DFT results

[r2SCAN+rVV10] OH-terminated m-ZrO2(001) (7.5 bridging OH nm⁻²), Al atom (in AlCl2; bonded to 2 Cl, and to 3 O of the surface) of the adsorbed product of the step O-H* + AlCl3 → O-AlCl2* + HCl, coverage = 0.93/nm2 (remark: the product may have lower forms): shortest bond length Al-Cl = 2.15 Å, longest bond length Al-Cl = 2.31 Å, shortest bond length Al-O (to the surface) = 1.80 Å, longest bond length Al-O (to the surface) = 1.94 Å, height above the adsorbate-free surface's top heavy atom = 0.7 Å